methylated amorphous SiO2 (a model of SiOCH), with 2.8 Si-CH3 and 1.4 OH per nm², reaction O-H* + Hf(MeCp)2Me2 → O-Hf(MeCp)Me2* + MeCpH (Hf(MeCp)2Me2 = dimethylbis(methylcyclopentadienyl)hafnium), 1.45 nm² cell, gas at 10 Pa
functional: transition-state theory on optB88-vdW//r2SCAN+rVV10
remark: r2SCAN+rVV10 missed its lab check on sticking probabilities; one patch of a glass that a learned potential made; the slab may have a lower form; with estimated vibrations
log10 of the net rate per site in s⁻¹ at 150 °C, ignoring competing reactions: -5.1
log10 of the net rate per site in s⁻¹ at 250 °C, ignoring competing reactions: -4.6
log10 of the net rate per site in s⁻¹ at 350 °C, ignoring competing reactions: -4.3
log10 of the net rate per site in s⁻¹ at 450 °C, ignoring competing reactions: -4.0

diamond-cubic Ge (Fd-3m), Sn on Ge's site next to interstitial H, at the measured lattice, charge -1
functional: r2SCAN
net atomic charge from Bader analysis for one Ge atom 0.6 Å from the center of the defect: 0.23 e
mean Bader charge on 3 Ge atoms at 2.5 Å from the defect centre: -0.01 e
mean Bader charge on 3 Ge atoms at 4.0 Å from the defect centre: 0.04 e
mean Bader charge on 3 Ge atoms at 4.1 Å from the defect centre: -0.11 e
mean Bader charge on 3 Ge atoms at 4.6 Å from the defect centre: 0.02 e
net atomic charge from Bader analysis for one Ge atom 4.8 Å from the center of the defect: 0.00 e

amorphous InGaZnO4, O atom (bonded to 2 In, 1 Ga and 1 Zn; 3.74 Å from the defect) at interstitial H (charge +1; as a hydroxyl; nearest metals Zn at 2.2 Å, Ga at 2.4 Å, In at 2.7 Å, Ga at 2.8 Å and In at 2.9 Å)
functional: r2SCAN
remark: not checked against measurements; a learned potential made the glass; without the cell's charged background, about 0.2 eV higher per unit of positive charge; with the core hole its sign may differ
O 1s binding energy shift without final-state effects, relative to the O average in the defect-free film: 0.26 eV
change in the atom's initial-state O 1s binding energy on introducing the defect: 0.14 eV

LiF surface with (100) orientation, reaction Li(C2H5)* → Li vacancy + Li(C2H5)(g) at a top Li atom (originally bonded to 5 F), 1.18 nm² cell
functional: RPBE//r2SCAN+rVV10
remark: not checked against measurements
energy to desorb the etch product: 2.04 eV